Calculated properties

| Compound | Symmetry | System | Theory | Result |
|---|---|---|---|---|
| GeSi3 | No. 11 | (010) surface, 3.9 Å film with H-terminated surfaces | DFT-HSE06 | E_vac − E_CBM 2.42 eV |
| MoSi2-type Au2Al | - | (001) surface, d_slab = 17.4 Å | DFT (LDA) | workfunction 5.23 eV |